Calculated properties

ordered Ge$_{0.6}$Si$_{0.4}$ (No. 160) (-2.4% biaxial strain parallel to (0001), zero out-of-plane strain) was studied in GFN1-xTB (tight binding), where its E(ε) − E(0) equals 16.80 meV atom⁻¹ and its avg. in-plane stress (+ = tension) equals -5.094 GPa.

Within GFN1-xTB (tight binding), In$_2$AlP$_2$As (No. 156) ((0001) biaxial strain, ε = +1.5%) is found to have an E(ε) − E(0) of 3.614 meV atom⁻¹ and an avg. in-plane stress (+ = tension) of 1.601 GPa.

Within PBE+D3(BJ), ordered In$_{0.25}$Al$_{0.75}$N (No. 8) ([001] axis strained by +1%, remaining dimensions unchanged) is found to have an E(ε) − E(0) of 1.111 meV atom⁻¹ and a stress along the uniaxial loading direction (positive for tension) of 3.030 GPa.

Within GFN1-xTB (tight binding), ordered Ge$_{0.7}$Si$_{0.3}$ (No. 160) (+4.5% axial strain in the [0001] direction) is found to have an E(ε) − E(0) of 15.55 meV atom⁻¹ and a stress along the uniaxial loading direction (positive for tension) of 4.526 GPa.

the silver vanadium oxide Ag$_4$VO$_4$ (No. 82) (+1% biaxial strain parallel to (100), zero out-of-plane strain) was studied in PBEsol, where its E(ε) − E(0) equals 1.433 meV atom⁻¹ and its avg. in-plane stress (+ = tension) equals 1.892 GPa.

Nb$_4$CN$_3$ (No. 65) (shear strain of +2.25% between the [001] and [010] directions) was studied in SevenNet-0 (machine-learned potential), where its E(ε) − E(0) equals 0.835 meV atom⁻¹ and its shear stress σ$_s$ equals 1.065 GPa.

HfSn2GeO8 (Pmmm) (+0.8% biaxial strain in the (100) plane) was studied in r2SCAN, where its E(ε) − E(0) equals 1.516 meV atom⁻¹ and its avg. in-plane stress (+ = tension) equals 2.860 GPa.

Within rigid-ion Morse (force field), hexagonal ZnTiO$_3$ (+2.4% axial strain in the [11$\bar{2}$0] direction) is found to have an E(ε) − E(0) of 4.497 meV atom⁻¹ and a stress along the uniaxial loading direction (positive for tension) of 5.771 GPa.